First-principles data

Ag₂SiS₃ (Cmc2₁, #36) / HSE / calculated smallest direct band-gap energy E_g,dir 2.85 eV / density 4.34 g/cm^3 / ΔE vs. competing phases 9 meV atom⁻¹; vs experiment: Ag2SiS3 (monoclinic, P21/c): density 4.3988 g/cm³ (calculated from X-ray cell)
Fe₄Al (I4/m, #87) / r²SCAN / volume 12 Å³ per atom